Q: What does r2SCAN+D3(BJ) give for TeSe3O8 [Pm] (remark: doubtful)?
A: The CBM effective mass is 1.65 m_0.

Q: What does DFT-r2SCAN give for PdTiGe [P6̄2m, hexagonal] (+1.2% (0001) biaxial strain)?
A: The density of states within about 0.2 eV of the Fermi energy is 0.402 states/eV per atom, the strain energy is 2.143 meV atom⁻¹ and the average in-plane stress (σ_xx + σ_yy)/2 (tensile > 0) is 2.046 GPa.